Computed values

[r2SCAN+rVV10] free-standing HfO2 slab (parent phase: monoclinic P21/c, orientation: (111), cation layers: 5), with 3 H2O taken up on each face per 49 Å² cell (remark: this method missed its lab check): surface energy (mean of both faces, relative to the crystal and free H2O at 0 K) = 0.13 J/m2, energy change from the bare film (per H2O taken up, negative if favorable) = -1.621 eV
[DFT-r2SCAN] Cl impurity at the bcc-Mo Σ19(116)[1-10] STGB, one solute atom per 0.61 nm² (remark: only its sign was checked against measurements): Rice-Wang change in the work of separation per solute atom (negative if embrittling) (solute left where the cleavage finds it) = -3.31 eV, change in the work of separation per area (solute left where the cleavage finds it) = -0.87 J/m²
[r2SCAN + T-matrix and Boltzmann transport] zincblende GeSi, substitutional vanadium on the silicon site, ordered model, charge -1, 2 unpaired electrons, no free-carrier scattering, 1e20 defects/cm³ (remark: this method missed its lab check on dopants that give free carriers; leaves out scattering by the defect's spin or reorientation; the real, disordered material conducts heat much less well): reduction of the lattice thermal conductivity at 300 K = 60 %, added thermal resistivity at 300 K = 12 m K/kW
[ωB97M-V//r2SCAN+rVV10] InF3(01-12) facet, reaction In(acac)2* + F* → In vacancy + InF(acac)2(g) at a top In atom (originally bonded to 6 F), 1.17 nm² cell (remark: not checked against measurements; a state may be metastable; crowded by its periodic images): desorption energy of the etch product = 3.96 eV
[B2GP-PLYP-D3(BJ)//ωB97X-D3(BJ)] gas-phase dissociative ionization e⁻ + SiH2(NHMe2) → SiH2⁺ + HNMe2 + 2 e⁻ (remark: not checked against measurements): thermochemical threshold energy at 0 K = 10.32 eV
[transition-state theory on rev-vdW-DF2//r2SCAN+rVV10] amorphous Si3N4 with 4.3 NH2 and 4.3 NH per nm², reaction [C2H2O2]H* + RuO4 → [C2H2O2]ORuO2(OH)* at a full inhibitor layer of acetic acid (bound by AcOH + NH2* → C2H3O2* + NH3; 4.3 per nm²), less one molecule per cell,, 1.16 nm² cell, gas at 10 Pa (remark: not checked against measurements; its edge-sharing tetrahedra may be unusually reactive; one patch of a glass that a learned potential made; the slab has a lower form; with estimated vibrations): Arrhenius activation energy of the reaction from the adsorbed state (250 °C) = 1.21 eV, log10 of the rate constant of the reaction from the adsorbed state in s⁻¹ (250 °C) = 0.1, log10 of the reverse rate constant in s⁻¹ (250 °C) = -0.3, log10 of the reaction probability per collision (250 °C) = -11.1
[LDA on r2SCAN+rVV10 geometries] wurtzite-structured GaN(0001) thin film with tungsten-terminated WN(0001) top and bottom electrodes shorted together, 8 cation planes thick, NiAs-type WN strained to fit the film, single domain (remark: the same calculation in HSE06 missed its lab check; an interface reacted; carriers spilled into the film in r2SCAN+rVV10, so barriers and fields reflect a pinned band edge, not the interface; in GaN, electron barriers came out too high and hole barriers too low): electron barrier (interface that the polarization points away from) = -0.43 eV, electron barrier (interface that the polarization points toward) = 0.09 eV, hole barrier (interface that the polarization points away from) = 2.38 eV, hole barrier (interface that the polarization points toward) = 1.86 eV
[optB88-vdW//rev-vdW-DF2] reaction Cu(dmap)2* → Cu(CH3N(CH3)CH2CH(CH2)O)(dmap)* + H* on Al-terminated θ-CuAl2(001) precovered with 21.9 Cu per nm², 1.83 nm² cell, dmap: 1-dimethylamino-2-propoxide (remark: the same calculation in rev-vdW-DF2 missed its lab check on clean surfaces' barriers; the layer has a lower arrangement that the search missed; the barrier may be far too high, as the path may not begin at the reactant's lowest pose; the surface itself rearranges; the layer rearranges into a lower form than its reference; the layer is metastable): energy of the transition state relative to the gas-phase reactant = -2.38 eV
[HSE06 ΔSCF on r2SCAN geometries] 4H-SiC (P63mc), nearest-neighbor O_i–C_i pair, 4H polytype, charge 0, on the C site with 4 Si at 1.88 to 1.90 Å, atom: Si with 1 O at 1.66 Å and 3 C at 1.84 to 1.86 Å, 1.7 Å from the defect (remark: such values missed their lab check; the frozen core may make Si's shifts 10 to 20% too large): core-level Si 2p binding-energy shift (relative to the same site in the perfect crystal) = 0.74 eV, core-level Si 2p binding-energy shift (relative to the mean over Si's sites in the perfect crystal) = 0.76 eV
[RPBE//PBE0-D3(BJ)] gas-phase reaction H2O2 → 2 OH (remark: not checked against measurements): reaction enthalpy at 298 K = 206.0 kJ/mol
[HSE06 on r2SCAN geometries] amorphous InGaZnO4 of low density (5.53 g/cm³), O atom (bonded to 3 In; to 3 In and 1 Zn without the defect; 2.70 Å from the defect) at an O vacancy (charge +2; the missing O was bonded to 3 In and 1 Zn; nearest metals In at 2.2 Å, In at 2.4 Å, In at 2.8 Å, In at 3.3 Å and Zn at 3.5 Å) (remark: such values missed their lab check; a learned potential made the glass; includes a lasting rearrangement of the glass): quadrupole coupling C_Q of ¹⁷O = 5.62 MHz
[HISS] interstitial O in amorphous In-Zn oxide (In:Zn = 2:1), at a site where it rests at charge 0 as a peroxide ion, with O bonded to In at 2.11 Å, In at 2.23 Å, and O bonded to Zn at 1.97 Å, In at 2.20 Å (remark: a learned potential made the glass; not checked against measurements, and a related check on crystals missed; a single hole may be bound too weakly; one site in one model): effective correlation energy U = -0.90 eV
[optB88-vdW//r2SCAN+rVV10] pristine W(110), reaction WCl5 → WCl4* + Cl* at a full inhibitor layer of aniline (bound by aniline → C6H6N* + ½ H2; 2.0 per nm²), 1.48 nm² cell (remark: not checked against measurements; from a constrained structure, not a true saddle; the inhibitors move aside, over an unknown barrier): transition-state energy (relative to the separated reactants) = -3.47 eV, activation barrier (from the adsorbed state) = 0.51 eV
[harmonic transition-state theory on rev-vdW-DF2] elementary step SiCl2I* → SiCl2* + I* over the silicon-terminated (021) facet of C49-phase TiSi2 (axis convention a < c < b) (remark: this method missed its lab check on barriers; the surface itself rearranges; a bond is so stretched that an adsorbate may be little more than its pieces): log10 of the forward rate constant in s⁻¹ (200 °C) = 9.5, log10 of the forward rate constant in s⁻¹ (300 °C) = 10.2, log10 of the forward rate constant in s⁻¹ (400 °C) = 10.7
[r2SCAN+rVV10 with HSE06 band edges] tungstenite (WS2) (P63/mmc), Cr_W center, with the pure elements as reservoirs (remark: not checked against measurements): formation energy with Fermi level in mid gap = 0.90 eV, most stable charge with Fermi level in mid gap = 0.00 e
[ωB97M-V//r2SCAN+rVV10] anatase TiO2(101) fluorinated to 10.3 F per nm², reaction Ti* + 4 F* + 2 Hhfac(g) → Ti vacancy + TiF2(hfac)2(g) + 2 HF(g) at a top Ti atom (originally bonded to 4 O and 2 F), 1.16 nm² cell (remark: r2SCAN+rVV10 missed its lab check on which materials etch): overall reaction energy per atom removed = 3.52 eV
[scalar-relativistic CCSD(T)] an isolated pair of neutral Tc and Tl atoms, lowest electronic state found, classical scattering by the repulsive part of the potential, by centre-of-mass energy (remark: not checked against measurements): momentum-transfer cross section (at 100 eV) = 5.64 Å², momentum-transfer cross section (at 300 eV) = 3.61 Å²
[binary-encounter-Bethe (BEB) theory on Hartree-Fock orbitals with an ωB97M-V threshold] gaseous Ru(EtCp), name: (ethylcyclopentadienyl)ruthenium (remark: not checked against measurements; Hartree-Fock's electronic state may differ from DFT's): electron-impact ionization rate coefficient (Maxwellian electrons, kT = 2 eV) = 2e-15 m³/s, electron-impact ionization rate coefficient (Maxwellian electrons, kT = 3 eV) = 9.5e-15 m³/s, electron-impact ionization rate coefficient (Maxwellian electrons, kT = 5 eV) = 4.3e-14 m³/s, electron-impact ionization rate coefficient (Maxwellian electrons, kT = 10 eV) = 1.8e-13 m³/s
[ωB97M(2)//PBE0-D3(BJ)] gas-phase reaction Hf(OMe)3(OiPr) → Hf(OMe)2(OiPr) + OMe (remark: not checked against measurements): bond dissociation enthalpy at 298 K = 485.2 kJ/mol
[PBE0-D3(BJ)//ωB97X-D3(BJ)] polar dissociation of an isolated TeH(NCO) molecule to Te(NCO)⁺ and H⁻ by electron impact (remark: not checked against measurements): thermochemical threshold energy at 0 K = 10.59 eV
[rev-vdW-DF2] α-cristobalite SiO2(101) with 4.9 single silanols per nm², band of the O-H stretch of OH bonded to two Hf (one mode per cell) at the reacting site after the step Hf-O-H* + HfCl4 → Hf-O-HfCl3* + HCl (earlier: HfCl4 binds at O-H and loses Cl as HCl, then H2O replaces the grafted group's Cl with OH, releasing HCl (three times)), 1.6 nm² cell (remark: such values missed their lab check in r2SCAN+rVV10; the product may have lower forms): harmonic wavenumber = 3669 cm-1
[rev-vdW-DF2] the reaction Rh(EtCp)(cod)* + O* → Rh(EtCp)* + cyclo[CH(O)CH2CH2CHCHCH2CH2CH]* on Rh(111), cod: 1,5-cyclooctadiene (remark: this method puts whole depositions too far uphill): reaction energy (each species adsorbed separately) = -0.77 eV
[transition-state theory on optB88-vdW//r2SCAN+rVV10] bare TiN(100), reaction [C4H9S]* + WF6 → F* + [C4H9S]WF5 at a full inhibitor layer of butanethiol (bound by BuSH → C4H9S* + ½ H2; 5.6 per nm²), 1.78 nm² cell, gas at 10 Pa (remark: not checked against measurements; from a constrained structure, not a true saddle; its electronic state is in doubt; the constraint may raise the top; the reference layer relaxed to a lower form; the top may be a constrained point on the way into the layer; with estimated vibrations): Arrhenius activation energy of the reaction from the adsorbed state (400 °C) = 1.77 eV, log10 of the rate constant of the reaction from the adsorbed state in s⁻¹ (400 °C) = -2.4
[PBE0-D3(BJ)//ωB97X-D3(BJ)] electron-impact dissociative attachment of SbOCl3 gas forming SbCl3 and O⁻ (remark: not checked against measurements): thermochemical threshold energy at 0 K = 0.80 eV